IrLa$_{3}$, (100) film, t ≈ 11 Å, outermost La atoms replaced with Y / PBEsol / work function: 3.11 eV